{"formula": "rhombohedral CaB2NbO6", "sg": "No. 148", "case": "neutral B vacancy, 40 atoms/cell", "xc": "r2SCAN", "density of states within about 0.4 eV of the Fermi level [states/eV per atom]": 0.383}